r²SCAN+rVV10 run on Tl₄In₂Se₅(120) surface [Pna2₁, orthorhombic] (remark: perhaps lowered by a distortion) finished: E_surf = 0.4 J m-2
DFT-PBEsol run on CoPdGe [Pnma, orthorhombic] (remark: the magnetic order is undecided) finished: total magnetic moment per atom = 0.1 μ_B/atom
r²SCAN+U run on NiGaO₃ [R3, rhombohedral] finished: E_form = -1.5 eV atom⁻¹
r²SCAN+U run on Ga₄Ti₃O₁₂ [P1, triclinic], non-spin-polarized finished: E_form = -2.5 eV atom⁻¹
hybrid DFT (HSE06) run on MgBeAlNbN₄ [Pc, monoclinic] finished: calculated minimum vertical gap between the valence and conduction bands = 4.57 eV, calculated energy gap including spin-orbit interaction = 4.21 eV
DFT (r2SCAN) run on TiV8 [I4/mmm] finished: total magnetic moment per atom = 0.0 μ_B/atom
r²SCAN+rVV10 run on CrFe₃As₃ [Cm, monoclinic] finished: maximum atomic magnetic moment μ_max = 2.95 μ_B, μ_0M = 1.23 T, absolute value of the spin polarization at E_F = 11 %, energy advantage of parallel spin alignment over the best alternative arrangement = 13 meV per magnetic atom
DFT (r2SCAN) run on Zn₂SnGeP₄(100) surface [I-4, tetragonal] finished: E_surf = 0.9 J m-2
DFT (r2SCAN) run on Nb3Fe2Pd [Fd-3m] (remark: the magnetic order is undecided) finished: total magnetic moment per atom = 0.6 μ_B/atom
rev-vdW-DF2 run on YSe₂S [Cmcm, orthorhombic] finished: E_form = -1.4 eV atom⁻¹
DFT (r2SCAN) run on MgSiF6 [P-31c] finished: E_form = -3.6 eV atom⁻¹
DFT (r2SCAN) run on Rb2GeF6 [P4/mmm] finished: bulk elastic modulus = 28 GPa
DFT (r2SCAN) run on BiPtRh₂O₆ [Cmmm, orthorhombic] finished: mass density = 9.80 g/cm^3, formation energy with respect to competing phases = -22 meV per atom, energy of cohesion = 4.57 eV atom⁻¹, N(E_F) = 0.36 per eV per atom
r²SCAN+rVV10 run on ScVWO₇ [P2₁3, cubic] finished: total magnetic moment per atom = 0.0 μ_B/atom
r²SCAN+U run on ScRhTiO₆ [P312, trigonal] finished: calculated minimum vertical gap between the valence and conduction bands = 0.16 eV
DFT (r2SCAN) run on WNiB [Pnma, orthorhombic] finished: cell volume per atom = 10 Å³ per atom
DFT (r2SCAN) run on In₂Ga₃N₅ [C2, monoclinic] finished: mass density = 6.55 g/cm^3, formation energy with respect to competing phases = 38 meV per atom, energy of cohesion = 4.12 eV atom⁻¹
DFT (r2SCAN) run on Mn₄Ni₃Cu₉ [P4/mmm, tetragonal] finished: E_form = -0.1 eV atom⁻¹
r²SCAN+rVV10 run on Cu3As [P63/mmc], no spin finished: mass density = 8.17 g/cm^3, energy of cohesion = 3.76 eV atom⁻¹, N(E_F) = 0.065 per eV per atom [experiment: Cu3As (domeykite, I-43d): density 7.86 g/cm³ (calculated from X-ray cell)]
DFT (r2SCAN) run on ThMnCoSn₂(103) surface [P4/nmm, tetragonal] finished: work function φ = 4.1 eV
DFT (r2SCAN) run on Y₂Cr₃S₁₂ [P-1, triclinic] finished: cell volume per atom = 21 Å³ per atom
DFT (r2SCAN) run on YSc₃Fe₆Si₂ [P3m1, trigonal] finished: modulus of elasticity in shear = 83 GPa, modulus of elasticity = 201 GPa
r²SCAN+rVV10 run on Ba₂AgSb [Fm-3m, cubic] finished: cell volume per atom = 35 Å³ per atom
DFT (r2SCAN) run on YBO3 [R-3c] finished: mass density = 4.13 g/cm^3, energy of cohesion = 7.11 eV atom⁻¹
DFT (r2SCAN) run on Cr₂PoTe₂ [C2/c, monoclinic] finished: bulk elastic modulus = 43 GPa
DFT (r2SCAN) run on Hf₄NiB [P2/m, monoclinic] finished: mass density = 12.58 g/cm^3, formation energy with respect to competing phases = 108 meV per atom, energy of cohesion = 6.37 eV atom⁻¹, N(E_F) = 0.80 per eV per atom
r²SCAN+rVV10 run on LaMnSbTe [Pmmn] finished: E_form = -1.1 eV atom⁻¹
r²SCAN+rVV10 run on CoGa₂VTe₆ [R-3m, rhombohedral] finished: cell volume per atom = 27 Å³ per atom
DFT (r2SCAN) run on ScSnO₂ [R-3m, rhombohedral] finished: mass density = 5.46 g/cm^3, formation energy with respect to competing phases = 124 meV per atom, energy of cohesion = 5.88 eV atom⁻¹, N(E_F) = 0.10 per eV per atom
r²SCAN+U run on YTi₁₅O₂₄ [P1, triclinic] finished: total magnetic moment per atom = 0.4 μ_B/atom
r²SCAN+rVV10 run on BiNbO₃ [P-1, triclinic] finished: E_form = -2.3 eV atom⁻¹
DFT (r2SCAN) run on Sn₃Ge [Pmma, orthorhombic] finished: mass density = 5.55 g/cm^3, formation energy with respect to competing phases = 41 meV per atom, energy of cohesion = 3.37 eV atom⁻¹, N(E_F) = 0.04 per eV per atom